First-principles data

NaNiHf2F11 (space group C2/m) by r²SCAN -> net spin moment 0.1 μB/atom
Cu3Au-type Pt3Zn, at the lattice parameters of Pt3Ag by PW91 -> D(E) averaged from about 0.2 eV below to about 0.2 eV above EF 1.051 states/eV per atom, shear modulus (VRH average) 50.48 GPa, Young's modulus (Voigt–Reuss–Hill average) 136.6 GPa, C11 199.5 GPa, C12 132.7 GPa, C44 66.64 GPa
WMo3 (space group R-3m) by GGA-PBE -> D(E) averaged from about 0.2 eV below to about 0.2 eV above EF 0.586 states/eV per atom, Fermi velocity averaged over the Fermi surface 7.382 10⁵ m/s
Ga3AlP3Sb (space group Amm2) by LDA -> θD^el 388.2 K
face-centered cubic elemental silver by GGA-PBEsol -> B0 120 GPa; vs observed: bulk modulus 101 GPa
AuIn4 (space group C2/m), uniaxial ε_[010] = +1.6%, ε⊥ = 0 by r2SCAN+rVV10 -> D(E) averaged from about 0.2 eV below to about 0.2 eV above EF 0.388 states/eV per atom
LiLaHfTiO6 (space group F-43m) by MACE-MPA-0 (machine-learned potential) -> softest optical mode frequency at q = 0 (negative if unstable) -225.2 1/cm
Si2GeSn (space group P-4m2) by GFN1-xTB (tight binding) -> softest optical mode frequency at q = 0 (negative if unstable) 38.73 1/cm
1T-hafnium diselenide, pressure: 1 GPa by PBE+D3(BJ) -> dilatation ΔV/V -2.608 %
Y2Al3BN6 (space group P3m1) by MACE-MPA-0 (machine-learned potential) -> mean atomic volume 12 Å³/atom
GaS (space group R3m), on the lattice of GaSe by MS2 -> hole effective mass mh* harmonically averaged over directions 0.638 m_e
Al2NP (space group P3m1) by GGA-PBE -> E_f -0.7 eV atom⁻¹